According to WC, Ca2PdAu (Fm-3m) (-1% biaxial strain in the (110) plane) has a density of states N(E) averaged over approximately EF ± 0.2 eV of 0.467 states/eV per atom and a Fermi velocity averaged over the Fermi surface of 6.819 10⁵ m/s.
At the HISS level, Hf3MgN4 (Pm-3m) shows a density of states N(E) averaged over approximately EF ± 0.2 eV of 0.121 states/eV per atom.
According to LDA, Au3In (Pmmn) ((001) plane strained biaxially by +1.5%) has a density of states N(E) averaged over approximately EF ± 0.2 eV of 0.331 states/eV per atom.
According to PBEsol, Sc3GaN (Pm-3m) has a density of states N(E) averaged over approximately EF ± 0.2 eV of 0.427 states/eV per atom, a Hill-averaged shear modulus GH of 93.45 GPa, a modulus of elasticity (Hill average) of 222.6 GPa, a C11 of 260.7 GPa, a C12 of 49.62 GPa and a C44 of 86.16 GPa.
At the SCAN level, N5Nb2Ta2V (P-6m2) shows a density of states N(E) averaged over approximately EF ± 0.2 eV of 0.072 states/eV per atom.
At the HSE06 level, CHfNTi (Pmma) shows a density of states N(E) averaged over approximately EF ± 0.2 eV of 0.330 states/eV per atom.
According to PBEsol, CIrPdY2 (P4/mmm) has a density of states N(E) averaged over approximately EF ± 0.2 eV of 0.421 states/eV per atom, a Hill-averaged shear modulus GH of 59.07 GPa, a modulus of elasticity (Hill average) of 154.5 GPa, a C11 of 221.6 GPa, a C12 of 49.07 GPa and a C13 of 65.55 GPa.
At the r2SCAN+SOC level, Ag3BiTe4 (I4/mmm) (at the lattice parameters of In3BiTe4) (remark: doubtful) shows a density of states N(E) averaged over approximately EF ± 0.2 eV of 0.684 states/eV per atom.
According to HSE06, wolfram (W) has a density of states N(E) averaged over approximately EF ± 0.2 eV of 0.299 states/eV per atom and a Fermi velocity averaged over the Fermi surface of 9.925 10⁵ m/s.
According to PBEsol, HfAlSi (Fdd2) has a density of states N(E) averaged over approximately EF ± 0.2 eV of 0.725 states/eV per atom, a direction-averaged ωp of 4.997 eV and a ρ0λ averaged over transport directions of 10.37 10⁻¹⁶ Ω m².
At the r2SCAN+SOC level, B2 AuMg ((001) plane strained biaxially by +0.75%) shows a density of states N(E) averaged over approximately EF ± 0.2 eV of 0.274 states/eV per atom, a Fermi velocity averaged over the Fermi surface of 13.49 10⁵ m/s, a strain energy of 0.521 meV atom⁻¹ and an avg. in-plane stress (+ = tension) of 0.340 GPa.
According to r2SCAN+SOC, alpha-PtTi ((001) plane strained biaxially by -1%) has a density of states N(E) averaged over approximately EF ± 0.2 eV of 0.811 states/eV per atom, a Fermi velocity averaged over the Fermi surface of 3.726 10⁵ m/s, a strain energy of 4.017 meV atom⁻¹ and an avg. in-plane stress (+ = tension) of -4.308 GPa.
At the r2SCAN level, L12 Ni3Pt ((110) plane strained biaxially by -2%) shows a density of states N(E) averaged over approximately EF ± 0.2 eV of 1.135 states/eV per atom, a Fermi velocity averaged over the Fermi surface of 3.105 10⁵ m/s, a spin polarization near the Fermi level of -73.47 %, a highest spin magnetic moment among all atomic sites of 0.869 μ_B, a strain energy of 11.23 meV atom⁻¹ and an avg. in-plane stress (+ = tension) of -8.157 GPa.
According to SCAN, Ti3InN (Pmmm) has a density of states N(E) averaged over approximately EF ± 0.2 eV of 0.659 states/eV per atom.
According to HSE06, In3Mg (I4/mmm) (at the lattice parameters of TiIn3) has a density of states N(E) averaged over approximately EF ± 0.2 eV of 0.326 states/eV per atom and a Fermi velocity averaged over the Fermi surface of 14.40 10⁵ m/s.
At the BLYP level, Li2Hg2PSb (R3m) (-0.5% uniaxial strain along [1-100]) shows a density of states N(E) averaged over approximately EF ± 0.2 eV of 0.099 states/eV per atom.
At the PBEsol level, Mn2NbTi (P4/mmm) shows a density of states N(E) averaged over approximately EF ± 0.2 eV of 0.764 states/eV per atom, a Fermi velocity averaged over the Fermi surface of 3.733 10⁵ m/s, a spin polarization near the Fermi level of -8.04 %, a Hill-averaged shear modulus GH of 85.67 GPa, a modulus of elasticity (Hill average) of 226.8 GPa and a C11 of 402.9 GPa.
At the r2SCAN level, Au5Ta (C2/m) shows a density of states N(E) averaged over approximately EF ± 0.2 eV of 0.367 states/eV per atom.
According to r2SCAN+D3(BJ), LaAu2ZnGa (I-4m2) (on the lattice of SrAu2ZnGa) has a density of states N(E) averaged over approximately EF ± 0.2 eV of 0.619 states/eV per atom.
According to LDA, InHgBi2Sb2 (Pm) has a density of states N(E) averaged over approximately EF ± 0.2 eV of 0.502 states/eV per atom.
According to HSE06, CuAl (Pm-3m) has a density of states N(E) averaged over approximately EF ± 0.2 eV of 0.297 states/eV per atom and a Fermi velocity averaged over the Fermi surface of 8.970 10⁵ m/s.
According to PBEsol, In2LiPt (Fm-3m) has a density of states N(E) averaged over approximately EF ± 0.2 eV of 0.251 states/eV per atom, a Fermi velocity averaged over the Fermi surface of 10.83 10⁵ m/s, a Hill-averaged shear modulus GH of 35.45 GPa, a modulus of elasticity (Hill average) of 95.05 GPa, a C11 of 119.4 GPa and a C12 of 89.52 GPa.
At the TM level, CaCdNi2 (R-3m) (at the lattice parameters of BaNi2Cd) shows a density of states N(E) averaged over approximately EF ± 0.2 eV of 0.686 states/eV per atom and a Fermi velocity averaged over the Fermi surface of 4.106 10⁵ m/s.
At the HSE12 level, BCu6Sn2 (Fm-3m) (remark: doubtful) shows a density of states N(E) averaged over approximately EF ± 0.2 eV of 0.266 states/eV per atom.
At the r2SCAN+D3(BJ)-ATM+SOC level, N3V4 (I4/mmm) (at the lattice parameters of Nb4N3) shows a density of states N(E) averaged over approximately EF ± 0.2 eV of 0.934 states/eV per atom.
At the LDA (VWN) level, Ga2LaMgNi2 (P-3m1) (at a pressure of 3 GPa) shows a density of states N(E) averaged over approximately EF ± 0.2 eV of 0.611 states/eV per atom.
At the LDA (VWN) level, Ta2NbAsB2 (Amm2) shows a density of states N(E) averaged over approximately EF ± 0.2 eV of 0.769 states/eV per atom.
At the PBEsol level, YCo3B2 (P6/mmm) (at 10 GPa) shows a density of states N(E) averaged over approximately EF ± 0.2 eV of 0.503 states/eV per atom.
At the LDA level, Cr4N (Cmmm) shows a density of states N(E) averaged over approximately EF ± 0.2 eV of 1.034 states/eV per atom.
According to LDA, AsBInP (Pmm2) has a density of states N(E) averaged over approximately EF ± 0.2 eV of 0.099 states/eV per atom, a Hill-averaged shear modulus GH of 43.66 GPa, a modulus of elasticity (Hill average) of 113.8 GPa, a Poisson's ratio (Voigt–Reuss–Hill average) of 0.303, a Vickers hardness (empirical model) of 6.593 GPa and a speed of sound (longitudinal, polycrystalline) of 5.411 km/s.
According to WC, BaCaN4 (C2) ((001) plane strained biaxially by -3%) has a density of states N(E) averaged over approximately EF ± 0.2 eV of 0.459 states/eV per atom, a strain energy of 8.294 meV atom⁻¹ and an avg. in-plane stress (+ = tension) of -2.960 GPa.
According to r2SCAN+rVV10, AgCu3Ir (Cm) ((001) plane strained biaxially by +1.2%) has a density of states N(E) averaged over approximately EF ± 0.2 eV of 0.524 states/eV per atom.